At the hybrid DFT (HSE06) level, C substituting for O together with added F near the amorphous SiO₂/amorphous InGaZnO₄ interface (structural model 2) (depth in a-InGaZnO₄ = 1.9 Å, relative to interface 1) (remark: one site in one model; one charge is only metastable; includes a wider rearrangement of the stack; an unsure charge correction; its depth differs with its charge; this method missed its lab check) shows a (+5/+3) charge transition level above the a-InGaZnO₄ VBM of 3.81 eV. According to HISS, N_O-H complex near the a-Al₂O₃/a-InGaZnO₄ interface (depth in a-Al₂O₃ = 2.7 Å, relative to interface 1) (remark: one site in one model; a metastable level in HSE06; the same calculation in HSE06 missed its lab check) has a (+1/0) charge transition level above the a-InGaZnO₄ VBM of 1.50 eV. According to TASK, a Ga vacancy near the interface of amorphous HfO₂ on amorphous InGaZnO₄ (depth in a-InGaZnO₄ = 1.0 Å, relative to interface 1) (remark: one site in one model; a metastable level in HSE06; the glass itself may hold the carrier; includes a wider rearrangement of the stack; an unsure charge correction; the same calculation in HSE06 missed its lab check) has a (+3/+2) charge transition level above the a-InGaZnO₄ VBM of 0.23 eV.